With DFT-LDA, we obtain for Nb3VO8 in Pmmm, #47 a magnetic moment per atom of 0.20 Bohr magnetons per atom. With HSE12s, we obtain for HfFe2Pd9 in P4/mmm, #123 (+2% (110) biaxial strain) a magnetic moment per atom of 0.77 Bohr magnetons per atom. Calculations on Ti2MnFeIr2Al2 in P-4m2, #115 with r2SCAN meta-GGA yield a magnetic moment per atom of 0.12 Bohr magnetons per atom. Calculations on cesium manganese chloride in Pm-3m, #221 with PBEsol+SOC yield a magnetic moment per atom of 0.00 Bohr magnetons per atom. Calculations on La2MnCo3P4 in P-4m2, #115 (keeping the La2MnIr3P4 lattice) with r2SCAN+SOC yield a magnetic moment per atom of 0.47 Bohr magnetons per atom. Calculations on CuAu-I-type PtMn (+2% (100) biaxial strain) with HSE03 yield a magnetic moment per atom of 0.00 Bohr magnetons per atom. Calculations on Sr4CrFeO6 in C2/m, #12 (uniaxially strained by -1.6% along [001]) with HSE06 hybrid DFT yield a magnetic moment per atom of 0.17 Bohr magnetons per atom. Calculations on Pb2MnWO6 in C2/m with TASK yield a magnetic moment per atom of 0.50 Bohr magnetons per atom. With r2SCAN+D4, we obtain for a sheet of CuCl2 (-2.4% uniaxial strain in its plane, at right angles to a shortest lattice vector) a magnetic moment per atom of 0.33 Bohr magnetons per atom. Calculations on SbCr2AlO6 in R3, #146 with r2SCAN meta-GGA yield a magnetic moment per atom of 0.60 Bohr magnetons per atom. Calculations on Fe5Ni6Sn in C2/m, #12 with HSE12s yield a magnetic moment per atom of 1.74 Bohr magnetons per atom. Calculations on double perovskite barium manganese tungstate with WC (remark: not the ground state) yield a magnetic moment per atom of 0.50 Bohr magnetons per atom. With TM, we obtain for Hf2FeN in P6_3/mmc, #194 a magnetic moment per atom of 0.23 Bohr magnetons per atom. With DFT (PBEsol), we obtain for vanadium dioxide in Pa-3, #205 (keeping the SnO2 lattice) a magnetic moment per atom of 0.33 Bohr magnetons per atom. Calculations on MnPt2Sn in Fm-3m, #225 with OFR2 yield a magnetic moment per atom of 1.04 Bohr magnetons per atom. With HSE06 hybrid DFT, we obtain for Co2NiIn in P4/mmm, #123 a magnetic moment per atom of 1.07 Bohr magnetons per atom.